Computed values

amorphous InGaZnO4, O atom (bonded to 1 In, 1 Ga and 1 Zn; 3.62 Å from the defect) at an O vacancy (charge +2; the missing O was bonded to 2 In and 1 Ga; nearest metals In at 2.3 Å, Ga at 2.9 Å, In at 3.0 Å, Ga at 3.7 Å and Ga at 3.8 Å); r2SCAN meta-GGA (remark: such values missed their lab check; a learned potential made the glass); ¹⁷O quadrupolar coupling constant C_Q: 5.84 MHz; quadrupolar asymmetry: 0.69